With r2SCAN, we obtain for La<sub>2</sub>Pd<sub>4</sub>ZnGa<sub>3</sub> intermetallic (P-4m2) an EFG tensor eigenvalue V<sub>zz</sub> for La of -2.83 ×10²¹ V/m², an EFG asymmetry parameter η at the La site of 0.40, a La NQCC (absolute value) of 14.1 MHz, a highest La NQR frequency of 2.97 MHz, an EFG tensor eigenvalue V<sub>zz</sub> for Zn of 3.22 ×10²¹ V/m² and an EFG asymmetry parameter η at the Zn site of 0.00.